Adsorbed atomic C on the (111) surface of cubic Co (cobalt) [Fm-3m] (vicinal (332) face without reconstruction, 11.3 Å terraces separated by close-packed B ledges (triangular microfacets), one C per 7.3 Å of ledge, occupying an hcp hollow at the centre of the terrace and bonding to 3 terrace Co) was studied in PBEsol, where its C magnetic moment equals 0.1 μB.